{"compound": "Si(100)-(2×1), with one H on each dimer atom", "system": "etch step (*Si)2(*SiH)Si• + CH3F(g) → (*Si)2(*SiH)SiF + CH3(g) (the dangling bond taking F from CH3F), 1.18 nm² cell", "method": "r2SCAN+rVV10", "remark": "its k-points omit Γ, so the gap may be too wide", "vacuum-referenced energy of the slab's lowest unoccupied state after reaction and desorption of any volatile product [eV]": -3.79}